Calculated properties

A surface Al atom (bonded to 5 O, and to N of the adsorbate; 1.9 Å below the adsorbate-free surface's top heavy atom) beside intact adsorbed BuNH2 on amorphous Al2O3 with 7.2 OH per nm² (coverage 0.90 per nm²) was studied in r2SCAN ΔSCF on r2SCAN+rVV10 geometries (remark: one small patch, and a learned potential made the glass; the surface is metastable, as it has a lower form; its calibration, in a metal, may not carry over), where its BE(Al 2p3/2) relative to E_vac of the surface prior to adsorption (single-line experimental calibration) equals 79.78 eV.
Within r2SCAN+rVV10//rev-vdW-DF2, the reaction Rh(C2H4)(Cp)* → Rh(Cp)* + C2H4* on Rh(111) (remark: this method puts whole depositions too far uphill; the slab's lower magnetic state isn't used) is found to have a ΔEr (each adsorbed species calculated separately) of -0.01 eV.
the gas-phase dissociative electron attachment e⁻ + GaCl(NEtMe) → GaCl + NEtMe⁻ was studied in ωB97M-V//ωB97X-D3(BJ) (remark: not checked against measurements), where its thermodynamic energy threshold E_thr at 0 K equals 0.16 eV.
the gas-phase ion-pair formation e⁻ + AlMe3(CO) → AlMe2(CO)⁺ + CH3⁻ + e⁻ was studied in B2GP-PLYP-D3(BJ)//ωB97X-D3(BJ) (remark: not checked against measurements), where its thermodynamic energy threshold E_thr at 0 K equals 9.19 eV.